According to DFT-HSE06, the (100) surface of NbNi8 (space group I4/mmm) (7.5 Å film) has a density of states within about 0.2 eV of the Fermi energy of 0.263 states/eV per atom, a spin polarisation near the Fermi level of 13.67 % and a largest single-site spin moment (m_max) of 0.923 μB. According to r2SCAN+D3(BJ), tetragonal Ca5PdAg4 (space group P4/mmm) has a density of states within about 0.2 eV of the Fermi energy of 0.615 states/eV per atom. At the DFT-PBEsol level, the (110) surface of tetragonal TiRu2Al (space group P4/mmm) (4.3 Å slab) shows a density of states within about 0.2 eV of the Fermi energy of 1.287 states/eV per atom. At the DFT-HSE06 level, the (101) surface of tetragonal Co2CuAl3 (space group P4/mmm) (5.4 Å slab) (remark: doubtful: the cells may be in different spin or electronic states, so their differences needn't come from the stated change) shows a density of states within about 0.2 eV of the Fermi energy of 0.193 states/eV per atom. At the DFT-r2SCAN level, the (001) surface of orthorhombic Ru4Ni (space group Immm) (13.1 Å slab) shows a density of states within about 0.2 eV of the Fermi energy of 1.050 states/eV per atom. According to DFT-HSE06, the (110) surface of orthorhombic MnCo3B2 (space group Fmm2) (5.4 Å slab) has a density of states within about 0.2 eV of the Fermi energy of 0.180 states/eV per atom, a spin polarisation near the Fermi level of 24.58 % and a largest single-site spin moment (m_max) of 3.902 μB. According to r2SCAN+D3(BJ), a 2D form of monoclinic Zr2TaSnSe8 (space group Pm) (1L) has a density of states within about 0.2 eV of the Fermi energy of 0.250 states/eV per atom. At the DFT-PBEsol level, the (001) surface of La2GaTe (space group Cmcm) (8.7 Å film) shows a density of states within about 0.2 eV of the Fermi energy of 0.911 states/eV per atom. According to DFT-r2SCAN, the (100) surface of tetragonal V2Pd (space group P4/nmm) (7.4 Å slab) (remark: doubtful) has a density of states within about 0.2 eV of the Fermi energy of 0.786 states/eV per atom, a spin polarisation near the Fermi level of 28.22 % and a largest single-site spin moment (m_max) of 1.980 μB. At the DFT-HSE06 level, a (100)-oriented slab of Ba3Pd7In2 (around 14 Å in thickness, indices relative to the ordered structure's axes, outermost In exchanged for Al) (remark: doubtful: a label or description may not fit the structure that was computed) shows a density of states within about 0.2 eV of the Fermi energy of 0.378 states/eV per atom. According to vdW-DF-C09, the (110) surface of cubic CaYAuAg (space group F-43m) (10.1 Å slab) has a density of states within about 0.2 eV of the Fermi energy of 0.717 states/eV per atom. At the DFT-r2SCAN level, the (001) surface of orthorhombic Ca2LaIr (space group Pnma) (9.8 Å slab) shows a density of states within about 0.2 eV of the Fermi energy of 0.762 states/eV per atom. According to DFT-HSE06, the (11-20) surface of ZrNbRuC (space group P-6m2) (4.7 Å film) has a density of states within about 0.2 eV of the Fermi energy of 0.529 states/eV per atom. At the DFT-PBEsol level, the (11-20) surface of BaZnAl2 (space group R-3m) (8.6 Å film) shows a density of states within about 0.2 eV of the Fermi energy of 0.680 states/eV per atom. At the DFT-PBEsol level, the (001) surface of orthorhombic Zr6N2O (space group Pnnm) (19.5 Å slab) shows a density of states within about 0.2 eV of the Fermi energy of 0.673 states/eV per atom. At the r2SCAN+SOC level, the (001) surface of tetragonal V4W3 (space group I4/mmm) (10.6 Å slab) shows a density of states within about 0.2 eV of the Fermi energy of 1.091 states/eV per atom.